Computed values

compound, case, functional, remark, initial-state ⟨E_B(defect) − E_B(no defect)⟩ for the O 1s level of the same atoms [eV]
low-density non-crystalline InGaZnO4 (mass density 5.24 g/cm³), "15 non-hydroxyl O atoms (those within 4 Å of the defect) at an O vacancy holding two H (charge +2; as one H on metal and a hydroxyl; the missing O was bonded to 2 Ga and 1 Zn; nearest metals Ga at 1.8 Å, Zn at 2.0 Å, Ga at 2.7 Å, Zn at 3.1 Å and Zn at 3.6 Å)", DFT-r2SCAN, "not checked against measurements; a learned potential made the glass; without the cell's charged background, about 0.2 eV higher per unit of positive charge", 0.21